Calculated properties

(101) face of alpha-cristobalite SiO$_{2}$ carrying 4.9 hydroxyls per square nanometre as single silanols, C atom (in C2H6ClO3Si; bonded to 3 H and O) of the adsorbed product of the step O-SiMe2Cl* + O3 → O-SiMeCl(OOOMe)* (earlier: SiMe2Cl2 binds at O-H and loses Cl as HCl), coverage 0.61 per nm² by r2SCAN+rVV10 (remark: the product may have lower forms) -> bond length C-H 1.09 Å, bond length C-O 1.43 Å, height above the adsorbate-free surface's top heavy atom 2.2 Å
fluorinated monoclinic HfO2(-111), with 18.3 F per nm², C atom (bonded to H and 3 F) of intact adsorbed CHF3, coverage 0.76 per nm² by r2SCAN+rVV10 (remark: the surface is metastable, as it has a lower form) -> bond length C-H 1.09 Å, shortest bond length C-F 1.32 Å, longest bond length C-F 1.39 Å, height above the adsorbate-free surface's top heavy atom 1.4 Å